Simulation summary

At the DD-RSH-CAM level, a Na_{Y} center in cubic Y2O3 (#206) (Wyckoff position 8a (0, 0, 0)) shows an emission width at 300 K (electron capture at charge -1) of 0.71 eV.
At the DFT-r2SCAN level, an AgAsS(010) slab (#62) (AgAsS termination above AgAsS, from the bulk band edges) shows an ionization energy of 5.0 eV.